Simulation summary

Within HSE06 hybrid DFT, a neutral Si-site vacancy in Ge2Si (space group #157) (periodic cell with 36 atoms) is found to have a largest spin moment on one atom of 0.189 μB.

Within HSE06 hybrid DFT, a freestanding sheet of V2Sn2PtSe10 (space group #8) (2-layer) (remark: not the ground state) is found to have a largest spin moment on one atom of 1.813 μB.

Within HISS, the (100) surface of Cs2CuMnCl6 (space group I4/mmm) (3.6 Å film) is found to have a largest spin moment on one atom of 3.898 μB.

F-site O (next to 1 Co and 2 Mg) in CoMgF4 (space group #65) (6.25% O-doped, +1% (001) epitaxial strain ({001} in tetragonal indexing)) was studied in HISS (remark: doubtful: the result may have an error that comes from the set-up or the analysis), where its largest spin moment on one atom equals 2.884 μB.

Within r2SCAN+rVV10, Se substituting for I (site 1 of 2) in S4O15I2 (space group P1) (25% Se) (remark: doubtful: differences from other cells or methods may come from unequal k-meshes, smearings or other settings) is found to have a largest spin moment on one atom of 0.263 μB.

Within DFT (PBEsol), Cu3K2Se4O12 (space group #2) is found to have a largest spin moment on one atom of 0.636 μB.

Nb-site Sc in rhombohedral NbKO3 (space group #160) (1 of 7 replaced) was studied in WC, where its largest spin moment on one atom equals 0.071 μB.

Within HSE12s, the Mn2PbO6 (11-20) surface (space group #162) (7.4-Å-thick slab) (remark: not the ground state) is found to have a largest spin moment on one atom of 2.844 μB.

Within AM05, the AlRuCrHf (110) surface (space group #216) (15.4-Å-thick slab) is found to have a largest spin moment on one atom of 3.116 μB.

IrLi2Na2O4 (space group #12) was studied in r2SCAN meta-GGA, where its largest spin moment on one atom equals 0.538 μB.

VPt4S3Se7 (space group Cm) was studied in HSE06+D3(BJ), where its largest spin moment on one atom equals 1.868 μB.

Within HSE03, a (010) film of TiVO4 (about 8 Å thick ({100} on the underlying tetragonal axes), with S for the outermost O) is found to have a largest spin moment on one atom of 0.840 μB.

the Ni2Ge3O8 (110) surface (space group #12) (9.8-Å-thick slab) was studied in r2SCAN+rVV10, where its largest spin moment on one atom equals 1.676 μB.

Se-site B (site 1 of 2) in 2H ε-GaSe (1 of 16 replaced) was studied in r2SCAN+rVV10, where its largest spin moment on one atom equals 0.066 μB.

CuCoCa2N2 (space group #47) was studied in optPBE-vdW, where its largest spin moment on one atom equals 1.031 μB.

Within r2SCAN+rVV10, RbIrPoO6 (space group P312) is found to have a largest spin moment on one atom of 1.192 μB.

A (010) surface slab of AlAg2Mn2S6 (~10 Å thick, indexed on the ordered crystal's axes) was studied in r2SCAN meta-GGA, where its largest spin moment on one atom equals 3.583 μB.

NpO2F2 (space group #166) was studied in HSE06 hybrid DFT, where its largest spin moment on one atom equals 1.119 μB.

Within DD-r2SCANH, Ba-site Y in BaHOI (space group #62) (1 of 8 replaced) (remark: doubtful: differences from other cells or methods may come from unequal k-meshes, smearings or other settings) is found to have a largest spin moment on one atom of 0.229 μB.

PdMn7N2 (space group #123) was studied in HSE03, where its largest spin moment on one atom equals 4.197 μB.

Within r2SCAN meta-GGA, the MoCuO4 (110) surface (space group #63) (4.8-Å-thick slab) is found to have a largest spin moment on one atom of 0.675 μB.

the Cu3VO6 (110) surface (space group #36) (13.2-Å-thick slab) was studied in HSEsol, where its largest spin moment on one atom equals 0.752 μB.

Within HSE06+D3(BJ), a neutral Br-site vacancy in NbOBrI2 (space group #5) (periodic cell with 30 atoms) (remark: doubtful: differences from other cells or methods may come from unequal k-meshes, smearings or other settings) is found to have a largest spin moment on one atom of 0.379 μB.

Within r2SCAN+rVV10, MnNa2SiO4 (space group #7) is found to have a largest spin moment on one atom of 4.166 μB.

Within DFT (PBEsol), the ReSc6O12 (11-20) surface (space group #148) (9.2-Å-thick slab) is found to have a largest spin moment on one atom of 0.426 μB.

The (100) surface of KH2MnPO5 (space group Pmn21) (8.5 Å film) was studied in r2SCAN+SOC (remark: not the ground state), where its largest spin moment on one atom equals 4.564 μB and its largest orbital moment on one atom, in size equals 0.000 μB.

Within DFT (PBEsol), Cs3HoY2Se6 (space group #12) (remark: doubtful: the cells may be in different spin or electronic states, so their differences needn't come from the stated change) is found to have a largest spin moment on one atom of 3.752 μB and an energy of mixing from HoCsSe2 and YCsSe2 in the R-3m structure of -6.386 meV/atom.

Cs substituting for K in KNaRu2O6 (space group C2/c) (1 in 4) was studied in DFT (PBEsol) (remark: not the ground state), where its largest spin moment on one atom equals 0.456 μB.

the FeF2 (100) surface (space group #12) (7.7-Å-thick slab) was studied in HSE03 (remark: not the ground state), where its largest spin moment on one atom equals 3.627 μB.

Within r2SCAN meta-GGA, CsRb3RhO4 (space group Cm) is found to have a largest spin moment on one atom of 1.634 μB, a median energy of the optical transitions of 5.965 eV and an energy of mixing from Cs4RhO4 and Rb4RhO4 in the C2/m structure of 5.780 meV/atom.

Within r2SCAN meta-GGA, Zn-site Nb in ZnSiO3 (space group #72) (Nb doping level: 12.5%) (remark: doubtful: differences from other cells or methods may come from unequal k-meshes, smearings or other settings) is found to have a largest spin moment on one atom of 1.538 μB.

Within HISS, VOBr2 (space group #71) is found to have a largest spin moment on one atom of 0.900 μB.